DFT results

Randomly placed Zr vacancies in ZrSi2 [Cmcm] (2.9 per 100 lattice sites, or 9% of the Zr sites) was studied in PBEsol, where its shortest distance from Zr to the nearest Zr equals 3.44 Å, its shortest distance from Zr to the nearest Si equals 2.62 Å and its shortest distance from Si to the nearest Si equals 2.31 Å. Within PBEsol, Al randomly substituted for Zr in Al₃Zr [I4/mmm] (D023 structure, 5.8 per 100 lattice sites, or 23% of the Zr sites) is found to have a shortest distance from Zr to the nearest Zr of 3.89 Å, a shortest distance from Zr to the nearest Al of 2.78 Å and a shortest distance from Al to the nearest Al of 2.72 Å.